1. Ru_6 cluster on 1L-MoS2, lowest-energy structure lying parallel to the surface: r2SCAN+rVV10 (remark: the flat form isn't level) smallest Ru-Ru separation within the cluster 2.45 Å, shortest distance to a surface S atom 2.16 Å, overall charge state of the cluster from Bader charge analysis 1.18 e, net Hirshfeld spin moment of the cluster 0.2 μ_B, energy to detach the cluster from the support with its shape held frozen (positive if bound) 7.82 eV
2. Ru 3-atom cluster supported on TiN(111) with a complete NH layer occupying the next layer of N sites, energetically preferred 3D or upright adsorption geometry: r2SCAN+rVV10 (remark: an idealized termination) smallest Ru-Ru separation within the cluster 2.26 Å, shortest distance to a surface N atom 1.99 Å, overall charge state of the cluster from Bader charge analysis 0.41 e, net Hirshfeld spin moment of the cluster 4.3 μ_B, energy to detach the cluster from the support with its shape held frozen (positive if bound) 3.08 eV
3. Ru_3/hydroxylated α-Al2O3(0001) with 15.3 μ-OH per nm², lowest-energy structure lying parallel to the surface: r2SCAN+rVV10 smallest Ru-Ru separation within the cluster 2.18 Å, shortest distance to a surface O atom 2.20 Å, overall charge state of the cluster from Bader charge analysis 0.04 e, net Hirshfeld spin moment of the cluster 1.9 μ_B, energy to detach the cluster from the support with its shape held frozen (positive if bound) 2.05 eV
4. a 5-atom Ru cluster on Rh(111), lowest flat-lying form: DFT (PBEsol) smallest Ru-Ru separation within the cluster 2.44 Å, shortest distance to a surface Rh atom 2.49 Å, overall charge state of the cluster from Bader charge analysis 0.48 e, net Hirshfeld spin moment of the cluster 0.0 μ_B, energy to detach the cluster from the support with its shape held frozen (positive if bound) 15.31 eV
5. a 2-atom Ru cluster on β-Si3N4(0001) with 6.0 Si-H and 6.0 NH per nm², lowest form found, including any reaction with the surface: r2SCAN+rVV10 (remark: it reacts with the surface, and a lower structure may well be missing) smallest Ru-Ru separation within the cluster 2.24 Å, shortest distance to a surface H atom 1.62 Å, overall charge state of the cluster from Bader charge analysis -0.01 e, net Hirshfeld spin moment of the cluster 1.9 μ_B, energy to detach the cluster from the support with its shape held frozen (positive if bound) 4.40 eV
6. ruthenium cluster (2 atoms) on SiO2 (α-cristobalite, (101) surface, 4.9 NH2 per nm²), lowest-energy structure lying parallel to the surface: r2SCAN+rVV10 (remark: the surface is metastable, as it has a lower form) smallest Ru-Ru separation within the cluster 2.25 Å, shortest distance to a surface N atom 2.10 Å, overall charge state of the cluster from Bader charge analysis 0.01 e, net Hirshfeld spin moment of the cluster 3.9 μ_B, energy to detach the cluster from the support with its shape held frozen (positive if bound) 2.38 eV
7. a 4-atom Ru cluster on bare monoclinic ZrO2(-111), lowest heaped or upright form: r2SCAN+rVV10 smallest Ru-Ru separation within the cluster 2.28 Å, shortest distance to a surface O atom 2.07 Å, overall charge state of the cluster from Bader charge analysis 0.31 e, net Hirshfeld spin moment of the cluster 3.8 μ_B, energy to detach the cluster from the support with its shape held frozen (positive if bound) 6.18 eV
8. 5-atom ruthenium nucleus on the clean monoclinic HfO2(-111) surface, lowest-energy structure lying parallel to the surface: r2SCAN+rVV10 smallest Ru-Ru separation within the cluster 2.23 Å, shortest distance to a surface O atom 2.00 Å, overall charge state of the cluster from Bader charge analysis 0.21 e, net Hirshfeld spin moment of the cluster 1.6 μ_B, energy to detach the cluster from the support with its shape held frozen (positive if bound) 6.96 eV
9. cluster of 6 Ru atoms on W(110), lowest-energy structure lying parallel to the surface: r2SCAN+rVV10 smallest Ru-Ru separation within the cluster 2.81 Å, shortest distance to a surface W atom 2.38 Å, overall charge state of the cluster from Bader charge analysis -3.45 e, net Hirshfeld spin moment of the cluster 0.0 μ_B, energy to detach the cluster from the support with its shape held frozen (positive if bound) 32.69 eV